Computed values

formula & case & theory & remark & result \\
\hline
HfO$_2$:Ti (Pca2₁, Ti on 6.25% of cation sites) & single-domain (111) epitaxial film at +2% in-plane biaxial strain, single Hf$_{30}$Ti$_2$O$_{64}$ SQS, 1 ∥ long axis, 3 ∥ polarization defined relative to the fluorite phase & LDA & not checked against measurements & piezoelectric stress constant e33 -1.85 C m⁻²; piezoelectric stress constant e31 -2.91 C m⁻²; piezoelectric stress constant e32 -2.08 C m⁻²; piezoelectric stress constant e15 -0.51 C m⁻²; piezoelectric stress constant e24 0.64 C m⁻² \\
(21$\bar{3}$0)-oriented 180° domain wall in GaN with the wurtzite structure & stepped IDB* (a kink each 2½ cells), propagating through movement of those kinks, under -3% c-plane biaxial strain & PBEsol & not checked against measurements & domain wall formation energy per unit area 433 mJ/m²; domain-wall migration barrier per unit area 259.9 mJ/m²; polarization change from one side of the DW to the other 293.4 μC/cm2 \\